When the In vacancy at the P-core 30° Shockley partial in InP (indium phosphide) in F-43m (Burgers vector 1/6⟨112⟩, line along ⟨110⟩, glide plane (111), core structure: glide set, with its core atoms paired along the line, one defect per 16.7 Å of line) is calculated with DFT-r2SCAN (remark: this method missed its lab check in Si; a neighbour fills the vacancy at the core or in the bulk), the defect–dislocation interaction energy at defect charge q = 0, with attraction counted as positive is 1.20 eV.